First-principles data

Formula & Space group & System & Theory & Result \\
\hline
AgNiAl3 & P3m1 & - & revPBE & formation energy from the elements -0.3 eV/atom \\
rock-salt TiN & Fm-3m & -0.75% uniaxial strain along [110] & MEAM (force field) & lowest zone-center optical phonon frequency (negative if imaginary) 467.3 1/cm \\